DFT results

Crystal & Space group & System & Theory & Electron work function [eV] \\
\hline
BaSrCuGe & - & thin (11-20)-oriented layer, slab thickness of about 9 Å, indexed in the ordered cell, Ba atoms nearest the surface replaced with La & SOGGA & 2.90 \\
SrCaAuAg & - & (110) film, about 8 Å thick, with Cu for the outermost Ag & MS-PBEl & 2.47 \\
(110) tetragonal La3ScZn4 surface & P4/mmm & 9.8 Å thick & PBEsol & 3.05 \\
(100) monoclinic SrCu3Ge2 surface & C2/m & 14.2 Å thick & HSE06 & 3.57 \\
(001) NaCl-type PuSb surface & - & 6.1 Å thick & r2SCAN & 4.19 \\
(110) tetragonal CoPt2Cu surface & P4/mmm & 5.7 Å thick & LDA & 5.31 \\
(100) monoclinic Sr2Ir2Sn surface & C2/c & 9.9 Å thick & r2SCAN+SOC & 2.99 \\
(0001) hexagonal MoZn3 surface & P63/mmc & 11.1 Å thick & HSE06 & 4.50 \\